Compound  Space group  Functional  Mean Mn-site bond distance (CN = 7) [Å]
FeMn2Te4  C2/m  PBEsol  2.696